First-principles data

With hybrid DFT (HSE06), we obtain for an O vacancy with added 2 H near the interface of amorphous HfO2 on amorphous InGaZn4O7 (5.4 Å into the amorphous HfO2 from interface 1) (remark: one site in one model; one charge is only metastable; the passivant doesn't stay bonded at the defect; the defect moves or rebonds away from this site; this method missed its lab check) a transition level above valence band of amorphous InGaZn4O7 (+4/+2) of 3.04 eV.
With hybrid DFT (HSE06), we obtain for an O vacancy with 2 N in place of 2 O beside it near the interface of amorphous Al2O3 on amorphous InGaZn4O7 (0.1 Å into the amorphous Al2O3 from interface 1) (remark: one site in one model; a metastable level; the defect moves or rebonds away from this site; includes a wider rearrangement of the stack; this method missed its lab check) a transition level above valence band of amorphous InGaZn4O7 (+3/+2) of 1.99 eV and a transition level above valence band of amorphous InGaZn4O7 (+1/0) of 1.23 eV.